Compound	Symmetry	System	Theory	Formation energy [eV per atom]	experiment
NiScAlS₄	Cm, No. 8	-	r2SCAN+rVV10	-1.31	-
Ba3SrO3	P-1	-	DFT-r2SCAN	-2.38	-
LiCuO₂	Fd-3m, No. 227	-	r2SCAN+U	-1.25	-
Mn₂Si₃O₈	P-1, No. 2	-	DFT-r2SCAN	-2.65	-
VCoB₈	P2₁2₁2, No. 18	-	DFT-r2SCAN	-0.19	-
InNbRuS₅	P1, No. 1	-	r2SCAN+rVV10	-0.84	-
Cu₄Bi₂O	P2₁/m, No. 11	-	r2SCAN+rVV10	-0.24	-
ordered Sn₀.₅Ge₀.₂₅Si₀.₂₅	P-1, No. 2	-	DFT-r2SCAN	0.06	-
La₅Al₁₂	Pmmm, No. 47	-	DFT-r2SCAN	-0.50	-
InS	Pnnm	-	DFT-r2SCAN	-0.70	formation enthalpy -32 kcal/mol, or -0.694 eV/atom (298 K)
ScF₃	Pnma, No. 62	NM calculation	r2SCAN+U	-4.24	ScF3 (Pm-3m): formation enthalpy -380 kcal/mol (298 K)
NaTiVN₃	Pc, No. 7	-	DFT-r2SCAN	-1.24	-
CoHf2Se6	C2/m	-	r2SCAN+rVV10	-1.11	-
Ho₂CrO₂S₄	Immm, No. 71	-	r2SCAN+rVV10	-2.04	-
Cu₃ScO₃	P-1, No. 2	-	r2SCAN+rVV10	-1.66	-
VMo₂N₃	Pmn2₁, No. 31	-	DFT-r2SCAN	-0.78	-